With r²SCAN, we obtain for P substituting for Al at the Σ3 (112)[1-10] symmetric tilt grain boundary in CsCl-type IrAl (one solute atom per 0.88 nm²) (remark: not checked against measurements) a segregation energy from a substitutional site in bulk IrAl (negative if bound) (most stable site) of -1.18 eV.